| crystal | method | remark | transition-state energy relative to the adsorbed reactant [eV] |
|---|---|---|---|
| dissociation of adsorbed MoO into adsorbed Mo and O on Si-terminated hexagonal MoSi2(10-11) | rev-vdW-DF2 | this method missed its lab check; the saddle has no imaginary mode on a rigid slab; the barrier may be far too high, as the path may not begin at the reactant's lowest pose | 0.93 |